crystal & space group & case & functional & remark & result \\
\hline
W2S3Te & Pmn21 & sheet, 1 layer & PBE+D3(BJ) & - & formation energy per atom -0.59 eV per atom \\
Pt$_2$PBr & R3m, rhombohedral & two-dimensional crystal, 3 monolayers & DFT (PBE) & doubtful: the gap is so narrow that the bands may be crossed or inverted & calculated electronic band gap 0.05 eV \\
(010) YInB$_2$N$_4$ surface & Cm, monoclinic & 7.2 Å slab & DFT (PBEsol) & doubtful: it includes the strain energy of another functional's geometry & surface energy per unit area 0.46 J m-2 \\
(010) HfTi$_2$NbN$_4$ surface & C2/m, monoclinic & 7.6 Å slab & r2SCAN+SOC & - & workfunction 3.14 eV \\